Computed values

Ba₂Sr₂Zn (I4/mmm, No. 139) | PBEsol | formation energy from the elements: -0.06 eV per atom
ZrMo₂S₈ (P3̄m1, No. 164) | HSE06+D3(BJ) | formation energy from the elements: -0.54 eV per atom
AgCuHgSnSe4 (Ama2) | PBEsol | formation energy from the elements: -0.18 eV per atom
TiF₃Cl (Pm3̄m, No. 221) | LDA | formation energy from the elements: -2.63 eV per atom
ZrAg₅ (P4/mmm, No. 123) | WC (remark: doubtful: it includes the strain energy of another functional's geometry) | formation energy from the elements: -0.02 eV per atom
Mo4Co2NiPt (Pmm2) | HSE06 (remark: doubtful: it includes the strain energy of another functional's geometry) | formation energy from the elements: 0.20 eV per atom
CaLa₂PbO₆ (R3̄, No. 148) | r²SCAN | formation energy from the elements: -2.85 eV per atom
LaPt3B (P4mm) | SCAN (remark: doubtful: it includes the strain energy of another functional's geometry) | formation energy from the elements: -1.05 eV per atom
C₂H₆Zn (P2₁/c, No. 14) | r²SCAN+D3(BJ)-ATM+SOC | formation energy from the elements: -0.08 eV per atom
BaIn (Cmcm, No. 63) | rMS-RPBEl (remark: doubtful: it includes the strain energy of another functional's geometry) | formation energy from the elements: -0.42 eV per atom
Pt₃CuZn₄ (Cmcm, No. 63) | r²SCAN | formation energy from the elements: -0.51 eV per atom
TaRuCoNi (Pmmm) | AM05 | formation energy from the elements: -0.27 eV per atom
Hg₃BiI₃ (Pm, No. 6) | r²SCAN | formation energy from the elements: -0.32 eV per atom
Nb₃Ru₃Ga₂ (R3m, No. 160) | PBEsol | formation energy from the elements: -0.31 eV per atom
In₄BNSb₄ (R3m, No. 160) | PET-OMat-S (machine-learned potential) | formation energy from the elements: 0.32 eV per atom
SrBi₄O₆Br₂ (I4/mmm, No. 139) | SevenNet-0 (machine-learned potential) (remark: doubtful: it includes the strain energy of another functional's geometry) | formation energy from the elements: -1.46 eV per atom